DFT results

DFT-r2SCAN run on Pb4SnSTe4 (space group Cm), (010) surface, 6.9 Å film finished: electron affinity = 3.99 eV
r²SCAN+rVV10 run on Cu2Cr3TaS8 (space group No. 10), Cd replacing Cu, 1 in 4 (remark: not the ground state) finished: density of states within about 0.4 eV of the Fermi level = 0.108 states/eV per atom, spin polarisation near the Fermi level = -80.10 %, net spin moment of the cell = 17 μB, largest spin moment on one atom = 2.866 μB
r²SCAN+D3(BJ) run on Al3InO6 (space group No. 12) finished: calculated band gap = 1.98 eV
DFT-r2SCAN run on Ba2AgAuSb2 (space group P-6m2), Si substituting for Sb (next to 3 Ag), 1 in 8 finished: lattice constant a = 4.769 Å, lattice constant c = 9.502 Å, mean distance from the doped site to its 3 nearest neighbours = 2.544 Å, change in volume per atom = -1.150 %
MACE-MPA-0 (machine-learned potential) run on CsAuI4O12 (space group No. 5), neutral vacant I site (site 2 of 2), 36-atom cell, from the pure elements finished: formation energy = 2.51 eV
vdW-DF-cx run on Co2Pt2NiAl (space group No. 12) finished: magnetic moment = 0.65 μB/atom
DFT-PBEsol run on Zr2Ag4Zn3 (space group No. 69), (001)-oriented surface, 13.4 Å film finished: work function = 4.65 eV
SevenNet-0 (machine-learned potential) run on Ti3RhZn2 (space group No. 99) (remark: without LO-TO splitting) finished: highest zone-center phonon = 255 cm-1
DFT-HSE06 run on CrFeSb4 (space group P2/m), (110) surface, 8.3 Å film finished: work function = 4.68 eV
DFT-r2SCAN run on UPdSn (space group No. 194), (10-10)-oriented surface, 8.5 Å film finished: surface energy = 1.26 J/m2
SevenNet-0 (machine-learned potential) run on Ta2Pt2Se5Te3 (space group No. 156), neutral Se antisite on the Te site (site 2 of 3), 36-atom cell, from the pure elements (remark: doubtful: it includes the strain energy of another functional's geometry) finished: formation energy = -0.75 eV
DFT-r2SCAN run on Bi2InS4Cl (space group No. 12), (010)-oriented surface, 9.7 Å film finished: electron affinity = 4.16 eV
DFT-r2SCAN run on MoMn2Ga (space group Fm-3m), (110) surface, 4.1 Å film (remark: doubtful) finished: density of states within about 0.2 eV of the Fermi level = 0.897 states/eV per atom, spin polarisation near the Fermi level = 1.87 %, largest spin moment on one atom = 3.756 μB
vdW-DF-cx run on Na2TlInS4 (space group P2/m), Se substituting for S (next to 2 In, 3 Na and 1 Tl), 1 in 16 finished: calculated widest gap near the Fermi level = 0.674 eV, calculated gap between filled and empty levels = 0.674 eV
DFT-PBEsol run on Ba3Au4Cu2 (space group C2/m), (010) surface, 4.6 Å film finished: density of states within about 0.2 eV of the Fermi level = 0.432 states/eV per atom
r²SCAN+D3(BJ) run on W2Mo3S5Se5 (space group No. 8), neutral vacant Se site (site 5 of 5), 30-atom cell, from the pure elements finished: formation energy = 2.90 eV
DFT-r2SCAN run on La2PbSnO6 (space group R3), neutral La vacancy (site 2 of 2), 40-atom cell, from the pure elements finished: formation energy = 9.64 eV
DFT-r2SCAN run on Ru4Ni (space group Immm), (001) surface, 13.1 Å film finished: surface energy = 2.81 J/m2
r²SCAN+D4 run on Bi4SeTe5 (space group No. 10) finished: onset of strong absorption (10 per μm) = 1.382 eV, reflectance at 589 nm = 61.08 %, refractive index at 589 nm = 6.223, refractive index at 193 nm = 1.077, extinction coefficient at 193 nm = 1.054
HISS run on Mg3RuRh2Sn3 (space group P-62m) (remark: doubtful) finished: density of states within about 0.2 eV of the Fermi level = 0.303 states/eV per atom
DFT-HSE06 run on rock-salt InAs (space group No. 225), neutral interstitial Au atom, 32-atom cell, As-rich (remark: doubtful: it includes the strain energy of another functional's geometry) finished: formation energy = -0.12 eV
DFT-PBEsol run on Y2ZrC3 (space group No. 12) finished: density of states within about 0.4 eV of the Fermi level = 0.629 states/eV per atom
DFT-PBEsol run on GeCu2O4 (space group No. 15), Pb replacing Ge, 1 in 4 (remark: doubtful: it relaxed to a cell whose proportions differ from the given one's by over 8%) finished: substitution energy = 2.52 eV
DFT-PBEsol run on TaMoFe4 (space group P-3m1), (10-10) surface, 4.0 Å film finished: work function = 4.43 eV
DFT-HSE06 run on K2RuF2Cl4 (space group No. 12), Rb replacing K, 1 in 8 finished: calculated gap between filled and empty levels = 2.227 eV, net spin moment of the cell = 8 μB, largest spin moment on one atom = 1.344 μB
mTASK run on Si2GeSn (space group No. 42), (010)-oriented surface, 14.5 Å film, hydrogen-capped finished: calculated band gap = 1.18 eV
DFT-PBEsol run on Nb12AlSi5C6 (space group No. 189) finished: energy of mixing from Nb2AlC and Nb2SiC in the P63/mmc structure = 5.555 meV/atom
DFT-HSE06 run on RuNi4Ga5 (space group No. 123) finished: calculated band gap = 0.00 eV
r²SCAN+SOC run on La3ZnAl3Si2 (space group No. 189), (10-10)-oriented surface, 12.5 Å film finished: work function = 2.43 eV
MEAM (force field) run on V7Pt (space group No. 139) finished: elastic constant C44 = 64.00 GPa, Poisson's ratio (Hill average) = 0.339, longitudinal speed of sound in a polycrystal = 5.594 km/s, transverse speed of sound in a polycrystal = 2.758 km/s, elastic Debye temperature = 382.1 K
DFT-HSE06 run on CrTiWN3 (space group P3m1), neutral Cr-on-W antisite, 24-atom cell (remark: doubtful) finished: net spin moment of the cell = 4.185 μB, largest spin moment on one atom = 2.563 μB
TASK run on Nb4Pt (space group No. 12), (001)-oriented surface, 8.2 Å film finished: density of states within about 0.2 eV of the Fermi level = 0.934 states/eV per atom